Calculated properties

According to DFT-HSE06, Hf_Ga defect near the interface between amorphous HfO₂ and the amorphous InGa₃Zn₂O₈ beneath it (3.8 Å into the amorphous InGa3Zn2O8 from interface 1, at a site bonded to 5 O) (remark: one site in one model; shallow levels aren't counted) has a thermodynamically stable charge state for all Fermi levels in the gap of amorphous InGa₃Zn₂O₈ of 1 e.
At the HISS level, Y_Al defect near the interface between amorphous Al₂O₃ and the amorphous InGa₃Zn₂O₈ beneath it (0.2 Å into the amorphous InGa3Zn2O8 from interface 1, at a site bonded to 5 O) (remark: one site in one model; shallow levels aren't counted) shows a thermodynamically stable charge state for all Fermi levels in the gap of amorphous InGa₃Zn₂O₈ of 0.00 e.